Formula & Symmetry & Case & Method & Remark & Result \\
\hline
C1 N1 Ti2 & No. 141 & F trapped at a vacancy of N, F coordinated by 6 Ti & r²SCAN & - & net Bader charge of fluorine -0.88 e; fluorine atomic volume V from Bader partitioning 10.1 Å^3 \\
Si$_{0.5}$Ge$_{0.5}$(100) with OH and H coadsorbed at the Si and Ge sites, respectively, of every dimer, on alternate sides of the row & - & F atom (bonded to Cl; accepting an H bond from O; one of 3 alike) of intact adsorbed ClF3, areal coverage of 0.82 per square nanometer & r2SCAN on r2SCAN+rVV10 geometries & one random arrangement of the alloy; at best metastable, as a reacted form is lower; less sure, as electrons probably drifted into a level that the hole pulls down & net Bader charge of the core-ionized fluorine atom, core-hole charge included 0.04 e; Bader electrons gained by the adsorbate upon core-hole creation (overestimates the charge transfer) 0.36 \\
bixbyite Sc$_{2}$O$_{3}$ & - & F$_{\mathrm{O}}$-F$_{\mathrm{O}}$ complex, charge -2, atom: F with 3 Sc at 2.13 to 2.19 Å, 1 F at 2.38 Å and 3 O at 2.40 to 2.74 Å, part of the defect & r²SCAN & leaves out electrons in basins with no nucleus & F Bader charge q (ground state) -0.83 e \\
amorphous Al2O3 with 7.2 F per nm² & - & F atom (bonded to C; one of 6 alike) of intact adsorbed hexafluoroacetylacetone (enol), coverage 0.90 per nm² & r2SCAN on r2SCAN+rVV10 geometries & one small patch, and a learned potential made the glass; the surface is metastable, as it has a lower form & ground-state q$_{Bader}$(F) -0.66 e; net Bader charge of the core-ionized fluorine atom, core-hole charge included 0.08 e; Bader electrons gained by the adsorbate upon core-hole creation (overestimates the charge transfer) 0.08; spread of the F 1s initial-state shifts across like atoms (highest minus lowest) 0.21 eV \\